| Crystal | Functional | Remark | Neutral defect formation energy (α-manganese reference) [eV] |
|---|---|---|---|
| Mn adatom defect in free-standing monolayer WSe<sub>2</sub> (2H phase) | rev-vdW-DF2 | not checked against measurements | 3.54 |